DFT results

Crystal  Symmetry  Case  Method  Result
ZrHf(11$\bar{2}$0) surface  P$\bar{6}$m2, No. 187  film thickness 9.5 Å  MS2  WF 3.17 eV
BiSbSe$_2$Te  R3m, No. 160  2D slab, number of layers: 3  PBE+D3(BJ)  cleavage energy 0.43 J/m2
AgCaP(10$\bar{1}$0) surface  P$\bar{6}$2m, No. 189  film thickness 12.2 Å  SevenNet-0 (machine-learned potential)  surface formation energy 0.78 J/m2
ZrPbBr$_6$  P312, No. 149  2D slab, number of layers: 3  LDA  computed smallest direct gap 2.582 eV